Computed values

crystal  case  method  remark  reaction energy for chemisorption from the gas, with reaction at the surface (negative = exothermic) [eV]
WCl6 on bare alpha-Al2O3(0001)  coverage 0.73 per nm², reacted: split into WOCl5 (with O from the surface, on Al) and Cl (on Al), 1 W-Cl bond opened  r2SCAN+rVV10  not checked against measurements; other products may be lower  -3.22
butanal adsorbed on amorphous SiO2 with 4.1 Si-CH3 per nm²  coverage 0.69 per nm², reacted: C5H11O (with CH3 from the surface, on Si)  ωB97M-V//r2SCAN+rVV10  not checked against measurements; one small patch, and a learned potential made the glass; other products may be lower  -2.01
HfCl4 on GaN(10-10) with every surface Ga bonded to one F and every surface N bonded to one H  coverage 1.01 per nm², reacted: HfFCl4 (with F from the surface, on F and Ga)  rev-vdW-DF2//r2SCAN+rVV10  not checked against measurements; other products may be lower  -1.41
SF6/Si(100)-(2×1)-F (one F bonded to each dimer atom)  coverage 0.85 per nm², reacted: split into SF4 (unbound) and 2 × F (on Si), 2 S-F bonds opened  rev-vdW-DF2//r2SCAN+rVV10  not checked against measurements; other products may be lower  -4.17
COS adsorbate on the clean (111) surface of rhodium  coverage 1.01 per nm², reacted: split into CO (on Rh) and S (on Rh), 1 S-C bond opened  rev-vdW-DF2  the same calculation in r2SCAN+rVV10 missed its lab check; other products may be lower  -3.88
Ta(NtBu)(NEt2)3 adsorbed on amorphous HfO2 with 6.7 OH per nm²  coverage 0.42 per nm², reacted: TaC16H40N4 (with H from the surface, on O)  RPBE-D3//r2SCAN+rVV10  not checked against measurements; one small patch, and a learned potential made the glass; other products may be lower  -1.86
SiH2I2 adsorbed on bare Si0.5Ge0.5(100), with buckled dimers (p(2×2))  coverage 0.82 per nm², reacted: split into SiH2I (on Ge and Si) and I (on Si), 1 I-Si bond opened  HSE06-D3//r2SCAN+rVV10  the same calculation in r2SCAN+rVV10 missed its lab check; one random arrangement of the alloy; other products may be lower  -3.06
HCOOH adsorbed on bare amorphous InGaZnO4  coverage 0.86 per nm², reacted: split into CHO2 (on In and Zn) and H (on O), 1 O-H bond opened  ωB97M-V//r2SCAN+rVV10  not checked against measurements; one small patch, and a learned potential made the glass; other products may be lower  -2.43
N2H4 on TiN(111) terminated by a complete O layer in the following N positions, with H on one third of the O  coverage 1.08 per nm², reacted: N2H5 (with H from the surface, unbound)  rev-vdW-DF2  not checked against measurements; an idealized termination; other products may be lower  -0.93
MeOH adsorbed on bare bixbyite Y2O3(111)  coverage 0.52 per nm², reacted: split into CH3O (on Y) and H (on O), 1 O-H bond opened  HSE06-D3//r2SCAN+rVV10  other products may be lower  -2.40
ZnEt2 adsorbed on Ge(100)-(2×1), with one H on each dimer atom  coverage 0.78 per nm², reacted: split into ZnC2H5 (on Ge) and C2H5 (on Ge), 1 Zn-C bond opened  RPBE-D3//r2SCAN+rVV10  not checked against measurements; other products may be lower  -0.74
SF4 adsorbate on the clean (111) surface of iridium  coverage 0.98 per nm², reacted: split into SF3 (on Ir) and F (on Ir), 1 S-F bond opened  rev-vdW-DF2  the same calculation in r2SCAN+rVV10 missed its lab check; other products may be lower  -1.04
Ta(NMe2)5 adsorbed on hydroxylated anatase TiO2(001), with 4.7 terminal OH per nm²  coverage 0.78 per nm², reacted: TaC10H31N5 (with H from the surface, on O)  rev-vdW-DF2//r2SCAN+rVV10  not checked against measurements; the real surface's reconstruction is left out; other products may be lower  -1.61
acetic acid adsorbed on bare monoclinic ZrO2(-111)  coverage 0.75 per nm², reacted: split into C2H3O2 (on Zr) and H (on O), 1 O-H bond opened  RPBE-D3//r2SCAN+rVV10  other products may be lower  -2.07
HF on wurtzite-type ZnO(10-10) bearing 3.0 singly coordinated OH, 3.0 bridging OH and 3.0 molecular H2O per nm²  coverage 0.75 per nm², reacted: split into F (unbound) and H (on O), 1 F-H bond opened  HSE06-D3//r2SCAN+rVV10  not checked against measurements; other products may be lower  -0.88
hexafluoroacetylacetone (enol) adsorbed on bare AlN(10-10)  coverage 1.08 per nm², reacted: split into C5H2O2F5 (on Al and N) and F (on Al), 1 O-H and 1 C-F bonds opened and 1 O-H bond formed  rev-vdW-DF2//r2SCAN+rVV10  not checked against measurements; other products may be lower  -5.05